Calculated properties

formula  space group  theory  distance to the next valence band [eV]
Rb6Br2Cl3F  C2/m  r2SCAN+rVV10  0.00
V2O5 (divanadium pentoxide)  Fdd2  DFT-r2SCAN  0.00
AcCsO4Ti  P21/m  DFT-r2SCAN  0.00
K3La2PrS6  C2/m  r2SCAN+rVV10  0.00
RbK3(TeO3)2  P-3  DFT-r2SCAN  0.21
BK3O13Sb4  P-1  DFT-r2SCAN  0.02
Na7NbP4  Pmn21  DFT-r2SCAN  0.00
RbInMo2O8 (rubidium indium molybdate)  Pnma  DFT-r2SCAN  0.00
N4Sr4Ti  P-1  DFT-r2SCAN  0.11
KNaWO2F4  P4/nmm  DFT-r2SCAN  0.00
C11H15NO2  P21  r2SCAN+rVV10  0.00
beta-trilead bis(orthophosphate)  R-3m  r2SCAN+rVV10  0.65
BiBr6HRb2  Cm  r2SCAN+rVV10  0.48
HfMg2N4Zr  P2/m  DFT-r2SCAN  0.00
C7H3ClN4  P21/c  r2SCAN+rVV10  0.00
orthorhombic erbium cobaltate  -  r2SCAN+U  0.00
MgTa2O6  Pmn21  DFT-r2SCAN  0.00
WMo3Te2Se6  P-6m2  r2SCAN+rVV10  0.72
Cs2H2O14P4Si  P-1  DFT-r2SCAN  0.10
Fr2KYI6  Fm-3m  r2SCAN+rVV10  0.00
AgBr5Li4  P3m1  r2SCAN+rVV10  0.00
CsSSe2Ti  P-1  r2SCAN+rVV10  0.29
I8In2Pb  C2/m  r2SCAN+rVV10  0.00
B4Ga8O18  Cm  DFT-r2SCAN  0.48